Computed values

4H-CSi in #186, Rh on the C site, 4H structure, k site of the C sublattice, defect charge +1, 1e20 defects per cm³, phonon-carrier scattering excluded, isotropic average / r²SCAN + T-matrix and Boltzmann transport (remark: this method missed its lab check on dopants that give free carriers) / lattice thermal conductivity at 300 K (with only the defect's mass change): 167 W/(m K)